Simulation summary

crystal & system & functional & remark & apparent activation energy relative to the separated reactants [eV] & transition-state energy relative to the adsorbed state [eV] & ΔETS, inhibited minus uninhibited surface, each at its best site [eV] & ΔEr for forming the adsorbed products from the non-interacting reactants [eV] \\
\hline
W(110) (clean surface) & reaction HfCpCl3 → C5H4Cl3Hf* + H* (by C-H scission; HfCpCl3 = trichloro(cyclopentadienyl)hafnium) at a full inhibitor layer of aniline (bound by aniline → C6H6N* + ½ H2; 2.7 per nm²), 1.48 nm² supercell & r2SCAN+rVV10 & not checked against measurements & 0.64 & 1.41 & 3.54 & -0.19 \\